DFT results

Calculations on monoclinic NiCoTe4 in C2/m with r2SCAN+rVV10 yield a layer thickness between outermost nuclei of 2.86 Å, a layer strain when freed of -4.3 %, a layer spacing in the crystal of 5.38 Å and a shortest contact between layers of 3.56 Å.
Calculations on tetragonal Sr2FeO3Br in P4/nmm with r2SCAN+U+rVV10 yield a layer thickness between outermost nuclei of 12.70 Å, a layer strain when freed of -0.3 %, a layer spacing in the crystal of 15.15 Å and a shortest contact between layers of 3.78 Å.
Calculations on USnSe4 in C2/m with r2SCAN+rVV10 yield a layer thickness between outermost nuclei of 3.19 Å, a layer spacing in the crystal of 6.24 Å and a shortest contact between layers of 3.82 Å.
Calculations on C4H4O4Pb in P21/c with r2SCAN+rVV10 yield a layer thickness between outermost nuclei of 9.01 Å, a layer spacing in the crystal of 9.16 Å and a shortest contact between layers of 2.38 Å.
With r2SCAN+rVV10, we obtain for tetragonal NiFeTe2 in P-4m2 a layer thickness between outermost nuclei of 3.45 Å, a layer strain when freed of -0.4 %, a layer spacing in the crystal of 6.24 Å and a shortest contact between layers of 3.90 Å.
Calculations on monoclinic InSCl in P2_1/c with r2SCAN+rVV10 yield a layer thickness between outermost nuclei of 3.06 Å, a layer spacing in the crystal of 5.95 Å and a shortest contact between layers of 3.70 Å.
Calculations on monoclinic PtTe2Se2 in C2/m with r2SCAN+rVV10 yield a layer thickness between outermost nuclei of 3.76 Å, a layer spacing in the crystal of 6.66 Å and a shortest contact between layers of 3.86 Å.
Calculations on monoclinic C12H22CaO14 in C2 with r2SCAN+rVV10 yield a layer thickness between outermost nuclei of 8.18 Å, a layer spacing in the crystal of 8.84 Å and a shortest contact between layers of 1.84 Å.
With r2SCAN+rVV10, we obtain for triclinic C12H8N2NaO8P in P-1 a layer thickness between outermost nuclei of 10.14 Å, a layer spacing in the crystal of 9.97 Å and a shortest contact between layers of 2.29 Å.
With r2SCAN+rVV10, we obtain for monoclinic AuNpO2(TeO3)2 in C2/m a layer thickness between outermost nuclei of 4.82 Å, a layer spacing in the crystal of 5.53 Å and a shortest contact between layers of 2.94 Å.
Calculations on monoclinic Ba4RhCu in P2/m with r2SCAN+rVV10 yield a layer thickness between outermost nuclei of 3.30 Å, a layer strain when freed of 0.0 %, a layer spacing in the crystal of 7.24 Å and a shortest contact between layers of 4.59 Å.
With r2SCAN+rVV10, we obtain for monoclinic C14H12CoF2O6 in P2_1/c a layer thickness between outermost nuclei of 14.32 Å, a layer spacing in the crystal of 14.46 Å and a shortest contact between layers of 2.39 Å.
With r2SCAN+rVV10, we obtain for Y2CdCl8 in C2/m a layer thickness between outermost nuclei of 3.90 Å, a layer spacing in the crystal of 5.98 Å and a shortest contact between layers of 3.58 Å.
With r2SCAN+rVV10, we obtain for GeO in Pbcm a layer thickness between outermost nuclei of 2.34 Å, a layer spacing in the crystal of 5.42 Å and a shortest contact between layers of 3.68 Å.
Calculations on monoclinic NbS3 in P2_1/c with r2SCAN+rVV10 yield a layer thickness between outermost nuclei of 6.22 Å, a layer spacing in the crystal of 9.11 Å and a shortest contact between layers of 3.55 Å.
Calculations on monoclinic BSeF in Pm with r2SCAN+rVV10 yield a layer thickness between outermost nuclei of 3.81 Å, a layer spacing in the crystal of 5.94 Å and a shortest contact between layers of 2.86 Å.